DFT-r2SCAN run on Nd2WO6 (neodymium oxytungstate) (P212121, orthorhombic), temperature: 600 K finished: lattice thermal conductivity (κl) along [100] = 1.8 W/(m K), b-direction phonon thermal conductivity kph = 1.8 W/(m K), κL,c = 1.8 W/(m K)
r²SCAN+rVV10 run on Ba3P2S8 (barium orthothiophosphate) (P-3m1, trigonal) finished: Δa/a (%) per 1% ΔV/V = 0.37, linear strain along c (%) per 1% increase in volume = 0.27
r²SCAN + SOC run on BaGa2O4 (barium gallate) (Cc, monoclinic), p-type carriers (remark: The holes are so heavy that they may hop rather than move in bands, which the calculation assumes) finished: S at carrier concentration 1e+18 cm⁻³ and T = 300 K = 752 μV K⁻¹, S at carrier concentration 1e+19 cm⁻³ and T = 300 K = 553 μV K⁻¹, S at carrier concentration 1e+20 cm⁻³ and T = 300 K = 355 μV K⁻¹, S at carrier concentration 1e+21 cm⁻³ and T = 300 K = 162 μV K⁻¹
DFT-r2SCAN run on Bi2 La1 O7 Ta1 (Imma, orthorhombic) (remark: has imaginary modes) finished: ε∞ = 5.83, refractive index = 2.42, Δn = 0.060, below-gap reflectance = 0.172, optical polarizability = 24.3 Å³ per formula unit, frequency of the highest polar LO mode = 700 cm-1